polar o-Hf₀.₅Zr₀.₅O₂ (Pca2_1) with a cation sublattice that is 12.5% Mo and 6.25% vacant, the vacancies compensating the Mo, no applied stress, random alloy modelled by one Zr₁₄Hf₁₂Mo₄O₆₄ SQS, single-domain, axis convention: 1 the longest axis, 3 parallel to P on the fluorite-referenced branch by LDA (remark: not checked against measurements; functionals disagree widely) -> piezoelectric coefficient e33 -2.48 C/m2